Simulation summary

| crystal | symmetry | system | functional | γ_surf [J m⁻²] |
|---|---|---|---|---|
| SnCa3Si2O9 | P21/c, no. 14 | (011) facet | r²SCAN | 1.1 |